{"compound": "Co_Zr in free-standing monolayer 1T-ZrSe2", "method": "dielectric-dependent range-separated hybrid r2SCAN", "remark": "such values missed their lab check", "trap level E_t − E_v (-1/-2) [eV]": 1.01, "trap depth E_c − E_t (-1/-2) [eV]": 0.81, "absolute (-1/-2) transition level (vacuum level = 0) [eV]": -5.48}
{"compound": "pristine monoclinic HfO2(-111)", "system": "surface O atom (bonded to H and 2 Hf; 0.1 Å above the adsorbate-free surface's top heavy atom) beside reacted CF3COOH (split into C2F3O2 (on Hf) and H (on O)), coverage 0.76 per nm²", "method": "HSE06 ΔSCF on r2SCAN+rVV10 geometries", "remark": "its lab check passed, but had no case like this; other products may be lower", "O 1s binding energy (referenced to the vacuum level of the adsorbate-free surface, calibrated to one measured line) [eV]": 537.15, "O 1s BE shift from the substrate signal [eV]": 1.67}
{"compound": "3R-MoS2", "space_group": "R3m", "system": "Au on Mo's site", "method": "DD-RSH-CAM", "remark": "spin-orbit coupling matters here, and is left out; less sure for a partly filled d or f shell", "trap level E_t − E_v (0/-1) [eV]": 0.49, "trap depth E_c − E_t (0/-1) [eV]": 0.84}
{"compound": "HfSiO4", "space_group": "I41/amd", "system": "B on Si's site next to Si on Hf's site, charge -1, Cs symmetry, atom: the defect's B, with 4 O as neighbours", "method": "r²SCAN", "largest eigenvalue of the on-site force-constant matrix (all other atoms held fixed) [eV/Å²]": 31.4, "on-site force constant along the intermediate principal axis (all other atoms fixed) [eV/Å²]": 29.4, "minimum principal value of the onsite force-constant tensor Φ_ii (all other atoms clamped) [eV/Å²]": 16.6}
{"compound": "gaseous GeH(NH2)", "system": "name: amidohydridogermanium", "method": "binary-encounter-Bethe (BEB) theory on G0W0 levels//ωB97X-D3(BJ)", "remark": "not checked against measurements", "total electron-impact ionization cross section at 10 eV [Å²]": 0.218, "total electron-impact ionization cross section at 12 eV [Å²]": 0.885, "total electron-impact ionization cross section at 15 eV [Å²]": 2.03, "total electron-impact ionization cross section at 20 eV [Å²]": 3.69, "total electron-impact ionization cross section at 30 eV [Å²]": 5.79, "total electron-impact ionization cross section at 50 eV [Å²]": 7.14}
{"compound": "hexagonal SiC (silicon carbide)", "space_group": "P63mc, no. 186", "system": "cleavage fracture on (0001) planes, wurtzite structure, cut between atomic planes 1.90 Å apart, with Si outermost on one side and C on the other", "method": "r²SCAN", "remark": "on a k-mesh that may miss the band edges", "theoretical energy gap E_g with the separation across the cleavage plane rigidly increased by 0.15 Å [eV]": 2.55, "theoretical energy gap E_g with the separation across the cleavage plane rigidly increased by 0.3 Å [eV]": 2.32, "theoretical energy gap E_g with the separation across the cleavage plane rigidly increased by 0.45 Å [eV]": 2.08, "theoretical energy gap E_g with the separation across the cleavage plane rigidly increased by 0.53 Å [eV]": 1.98, "theoretical energy gap E_g with the separation across the cleavage plane rigidly increased by 0.6 Å [eV]": 1.89, "theoretical energy gap E_g with the separation across the cleavage plane rigidly increased by 0.8 Å [eV]": 1.44}
{"compound": "CH2C* + O* → CHC* + OH* step on the (100) surface of Ir", "method": "rev-vdW-DF2", "remark": "a stray imaginary mode, so a lower structure may lie near", "breaking C-H bond distance at the TS [angstrom]": 1.26, "d_TS(H-O), forming bond [angstrom]": 1.47, "ν‡ (magnitude of the imaginary frequency, fixed slab) [cm^-1]": 904, "net Bader charge of the adsorbate at the transition state [e]": -1.13, "E_ZPE(TS) − E_ZPE(IS) [eV]": -0.19}
{"compound": "Si dangling-bond defect with mixed Si2O back-bonding near the Si(001)-SiO2 interface (model 3)", "system": "0.7 Å into the Si from interface 2, total charge +1, reaction: Si-H + H in a bond of the channel → bare Si + H2", "method": "r²SCAN", "remark": "one path at one site in one model; the H2 is bound to the site; the same calculation in HSE06 missed its lab check", "forward activation energy [eV]": 1.00, "reverse activation energy [eV]": 0.57, "ΔE_rxn [eV]": 0.43}
{"compound": "the reaction Co(CO)3(NO)* → Co(CO)2(NO)* + CO* on Co/Si-terminated CoSi(100) precovered with 12.8 H per nm²", "system": "1.17 nm² cell", "method": "optB88-vdW//rev-vdW-DF2", "remark": "the same calculation in rev-vdW-DF2 missed its lab check on clean surfaces' barriers; the layer rearranges into a higher form than its reference, and a lower one may exist; an adsorbed state may be short-lived; it may split as it lands; the barrier may be far too high, as the top wasn't joined to the reactant; no saddle, as the path falls straight to the products", "E_a along the proposed path (from the adsorbed reactant) [eV]": 0.35}
{"compound": "Co(0001) surface, no adsorbates or surface termination groups", "system": "reaction Co(C5H5)(CO)* → Co(C5H5)* + CO* (further dissociation; following CoCp(CO)2 → Co(C5H5)(CO)* + CO*; the grafted Co is bonded to four Co of the surface), 0.84 nm² cell", "method": "transition-state theory on RPBE//r2SCAN+rVV10", "remark": "not checked against measurements", "base-10 logarithm of the barrier-crossing rate constant in s⁻¹ at 100 °C": 10.7, "base-10 logarithm of the barrier-crossing rate constant in s⁻¹ at 200 °C": 11.4, "base-10 logarithm of the barrier-crossing rate constant in s⁻¹ at 300 °C": 11.8, "base-10 logarithm of the barrier-crossing rate constant in s⁻¹ at 400 °C": 12.1}
{"compound": "bare Ni(111)", "system": "surface Ni atom (bonded to 9 Ni, and to Ti of the adsorbate; level with the adsorbate-free surface's top heavy atom; one of 2 alike) beside the adsorbed product of the step Ti(NMe2)4 → Ti(NMe2)3* + NMe2*, coverage 1.20 per nm²", "method": "RPBE ΔSCF on r2SCAN+rVV10 geometries", "remark": "its lab check passed, but had no case like this; the product may have lower forms; about the mean of a spin-split line", "Ni 2p3/2 BE shift from the substrate signal [eV]": -0.27}
{"compound": "Si (silicon)", "system": "interstitial C atom next to a Ge substitutional (C_i–Ge_Si), net spin 0 μB at charge 0 and 1 μB at charge -1", "method": "r²SCAN", "remark": "such barriers missed their lab check, and real ones can be far lower", "classical electron capture barrier at charge 0 from the configuration coordinate diagram [eV]": 0.00}
{"compound": "iridium interstitial in amorphous ZnSnO3", "system": "charge +3, mean over cells", "method": "r²SCAN", "remark": "a learned potential made the glass; a saddle is unconfirmed", "Bader charge of Ir at the migration saddle point [e]": 1.29, "M_tot (migration transition state) [Bohr magnetons]": 0.0, "distance from Ir to its nearest atom at the transition state of migration [angstrom]": 1.83, "glass strain energy at the top of the migration barrier [eV]": 6.65}
{"compound": "α-cristobalite SiO2(101) surface with 4.9 single silanol groups/nm²", "system": "reaction O-WF5* + tBuOH → O-WF4(OtBu)* + HF (co-reactant's ligand exchange; following O-H* + WF6 → O-WF5* + HF; the grafted W is bonded to one O of the surface), 1.63 nm² cell", "method": "RPBE//r2SCAN+rVV10", "remark": "not checked against measurements", "initial-state adsorption energy ΔE_ads (negative if energetically favourable) [eV]": -0.23, "ΔE_rxn (separated reactants → separated products) [eV]": 0.09, "pre-desorption reaction energy E_rxn (vs. separated reactants) [eV]": 0.35, "energy of desorption of the volatile reaction product [eV]": -0.26}
{"compound": "AlN (aluminum nitride)", "system": "Zr incorporated on the Al sublattice next to Hf incorporated on the Al sublattice (Zr_Al–Hf_Al), charge +1, spin 1/2, about C1 symmetry, nucleus: N with 3 Al at 1.87 to 1.89 Å and 1 Zr at 2.10 Å, 2.1 Å from the atom with the most spin", "method": "HSE", "net p-electron spin within the atom's projector augmented-wave sphere [electrons]": 0.019}
{"compound": "GaN (gallium nitride)", "system": "Mg incorporated on the Ga sublattice next to Ca incorporated on the Ga sublattice (Mg_Ga–Ca_Ga), charge -1, spin 1/2, about Cs symmetry, nucleus: N with 4 Ga at 1.93 to 1.97 Å, 2.9 Å from the atom with the most spin, mean of 2 alike", "method": "r2SCAN on HSE06 geometries", "¹⁴N quadrupole coupling constant e²qQ/h [MHz]": 0.25, "∫(ρ↑ − ρ↓) dV over the atom's Voronoi cell [electrons]": 0.054}
{"compound": "interfacial In in a coherent heterostructure of Cu(111) and two h-BN layers", "system": "one solute atom per 0.66 nm², matched at 1:1 surface cells, rotated by 0°, BN strained by 0.7% and 0.7%", "method": "r2SCAN+rVV10", "remark": "the same calculation in r2SCAN missed its lab check; an idealized interface, with no sites tried inside the BN; includes a transfer of charge that parted faces wouldn't have", "Δ(2γ_int) per solute atom in the Rice-Wang model, solute on the BN fracture surface (negative = embrittling) [eV]": 2.75, "change in Griffith work of interfacial separation due to the solute, per unit area, solute on the BN free surface after cleavage [J m-2]": 0.67}
{"compound": "gas-phase reaction between CrO2Cl2 and SiCl3 yielding CrO2Cl and SiCl4 by abstraction", "method": "CCSD(T)//ωB97X-D3(BJ)", "remark": "the same calculation in ωB97M-V missed its lab check on transition metals' reaction enthalpies; a large T1 diagnostic", "reaction enthalpy ΔH_r (298 K) [kJ mol⁻¹]": -168.5}
{"compound": "bilayer of MoSiGeN4 (N-Ge-N-Mo-N-Si-N from the bottom) on MoSi2N4 in AbBcBbA BcCaCcB stacking", "system": "sites lettered from the bottom, anions in capitals, strained to a common lattice", "method": "optB86b-vdW", "remark": "not checked against measurements", "vertical distance between the nearest atomic planes of adjacent layers [angstrom]": 2.910, "dipole potential step (upper vacuum relative to lower vacuum) [mV]": 696.6, "interlayer shear frequency ω_S in the rigid-layer model [cm^-1]": 18.2, "rigid-layer breathing mode frequency [cm^-1]": 31.4}
{"compound": "amorphous Si3N4 functionalized with NH2 (4.3/nm²) and NH (4.3/nm²)", "system": "etch step (*N)3Si(NH2) + HF(g) → (*N)2SiF(NH2) + *NH (HF breaking the Si-N back bond), at the Si that starts bonded to N at 1.73, N at 1.73, N at 1.79 and N at 1.79 Å, whose 1.79 Å bond breaks, 1.16 nm² cell", "method": "HSE06-D3(BJ)//r2SCAN+rVV10", "remark": "r2SCAN+rVV10 missed its lab check on barriers; a higher saddle may lie on the way; its edge-sharing tetrahedra may be unusually reactive; one patch of a glass that a learned potential made; one site of one small amorphous model; the surface is metastable, as it has a lower form", "E_act (adsorbed reactants → TS) [eV]": 1.02, "TS energy relative to isolated reactants [eV]": 0.08}
{"compound": "gaseous IrBr2", "system": "name: iridium dibromide", "method": "binary-encounter-Bethe (BEB) theory on G0W0 levels//ωB97X-D3(BJ)", "remark": "not checked against measurements", "total electron-impact ionization cross section at 70 eV [Å²]": 14.5, "total electron-impact ionization cross section at 100 eV [Å²]": 13.7, "total electron-impact ionization cross section at 200 eV [Å²]": 10.6, "total electron-impact ionization cross section at 500 eV [Å²]": 6.07, "total electron-impact ionization cross section at 1000 eV [Å²]": 3.65}
{"compound": "hydroxylated α-Al2O3(0001) slab bearing 15.3 bridging OH per square nanometer of surface", "system": "band of the symmetric C-H stretch of CH3 bonded to Si (3 modes per cell) at the reacting site before the step O-SiMe3* + ZnEt2 → O-ZnEt* + SiMe3Et (earlier: SiMe3(NMe2) binds at O-H and loses NMe2 as HNMe2), 1.4 nm² cell", "method": "rev-vdW-DF2", "average bond length for the stretching mode [angstrom]": 1.104}
{"compound": "wurtzite beryllium oxide", "space_group": "P63mc, no. 186", "system": "interstitial Ga diffusion, path: the lowest for long-range travel within one plane, charge +3", "method": "r²SCAN", "remark": "not checked against measurements", "diffusion energy barrier [eV]": 2.12, "migration volume (positive if pressure raises the barrier) [Å3]": 2.0, "∂E_m/∂ε_biax in the (001) plane, tensile strain positive [meV/%]": -10, "lowest (signed) strain coefficient of the migration energy among orientations, under uniaxial tension along [100] [meV/%]": -13, "max. dE_m/dε over orientations (uniaxial stress ∥ [100], tensile ε > 0) [meV/%]": 15}
{"compound": "GaAs (gallium arsenide)", "system": "interstitial H atom next to Si incorporated on the Ga sublattice (H_i–Si_Ga), charge +1, spin 1/2, about C3v symmetry", "method": "HSE", "remark": "this charge is never the stable one", "sum of As atomic spin populations [electrons]": 0.64, "sum of Ga atomic spin populations [electrons]": 0.09, "sum of H atomic spin populations [electrons]": 0.14, "sum of Si atomic spin populations [electrons]": 0.13}
{"compound": "γ-InSe:Zn (R3m) with 3.12% of In replaced by Zn (5.3 × 10^20 cm^-3)", "system": "bulk layered crystal, periodic array of neutral dopants, site beside 3 Se and 1 In (in its layer's lower half, along z), at the undoped r2SCAN+rVV10 lattice, site symmetry 3m, no spin-orbit coupling", "method": "r2SCAN on r2SCAN+rVV10 geometries", "remark": "not checked against measurements; another form is close in energy, and other methods may prefer it", "scattering potential of the dopant for valence band holes (product of cell volume and r.m.s. matrix element, wave vector change 0.52 Å⁻¹, 0.36 eV from the band edge) [eV Å³]": 160}
{"compound": "Sb2Te3 (antimony telluride)", "system": "lattice Te atom given an initial recoil energy, tetradymite structure, bonded to 3 Sb, 140-atom cell at 0 K, at r2SCAN+rVV10's lattice, kicked along [0.68 -1 0.32 0.05], 28° from pointing at a bonded neighbour, on a line that passes 1.2 Å from the Te atom 4.1 Å ahead", "method": "r2SCAN molecular dynamics", "remark": "not checked against measurements; from the kinematics of one head-on collision with a free atom", "minimum incident Xe ion energy to transfer the threshold displacement energy (any surviving defect) [eV]": 18.0, "electron beam energy threshold for any lasting displacement damage [keV]": 643}
{"compound": "sinoite (disilicon dinitride oxide)", "system": "P incorporated on the Si sublattice (P_Si), net spin 1 μB at charge -2 and 0 μB at charge -3, in a metastable form at charge -2", "method": "HISS", "remark": "it has rearranged away from the named sites; one charge is never the lowest (negative U)", "ΔQ (-2/-3) [amu^½ Å]": 2.12, "maximum atomic displacement between charge states -2 and -3 [angstrom]": 0.29}
{"compound": "tetragonal GaAlSb2", "space_group": "P-4m2, no. 115", "system": "Ru incorporated on the Al sublattice (Ru_Al), an ordered alloy", "method": "DD-RSH-CAM", "luminescence band width at 300 K for capture of a hole by the defect with charge -1 [eV]": 0.21}
{"compound": "MgO", "space_group": "Fm-3m", "system": "Hg on Mg's site, charge -1, spin 1/2, about Oh symmetry", "method": "DD-PBE0 on HSE06 geometries", "sum of Hg atomic spin populations [electrons]": 0.34, "sum of Mg atomic spin populations [electrons]": 0.11, "sum of O atomic spin populations [electrons]": 0.55}
{"compound": "bare rutile SnO2(110)", "system": "ordered monolayer of the alcohol C4H10O (R-OH → RO* + H*, R = butyl, H* on a surface anion), 2.33 molecules per nm², 1 per cell", "method": "r2SCAN+rVV10 on rev-vdW-DF2 geometries", "remark": "this kind of calculation missed its lab check; sensitive to the slab's thickness; such changes were mostly too negative", "work function shift ΔΦ on coating (vacuum-level step, excluding band bending) [eV]": -1.31}
{"compound": "reaction Ni(tmeda)Cl2* + Al(N(CH3)2)2* → Ni(tmeda)Cl* + Al(N(CH3)2)2Cl* on Al-terminated NiAl(100)", "system": "tmeda: tetramethylethylenediamine", "method": "r2SCAN+rVV10//rev-vdW-DF2", "remark": "this method puts whole depositions too far uphill", "surface reaction energy ΔE, each adsorbate in its own cell [eV]": -0.44}
{"compound": "Ti5Si3", "space_group": "P63/mcm", "system": "Rh migration by the vacancy mechanism, on Ti's site, paired with a vacancy of Ti, rich limits set by the pure elements or spontaneous vacancies, ignoring other compounds", "method": "RPBE on r2SCAN geometries", "remark": "the same calculation in r2SCAN missed its lab check; diffusion in real samples may be far faster", "Ti-rich activation energy for diffusion via equilibrium vacancies [eV]": 4.99, "Si-rich activation energy for diffusion via equilibrium vacancies [eV]": 3.79}